Calculated properties

crystal & space group & theory & E$_{form}$ [eV atom⁻¹] \\
\hline
rhombohedral TiSc$_3$Mg$_2$S$_8$ & No. 166 & HSE06 & -1.91 \\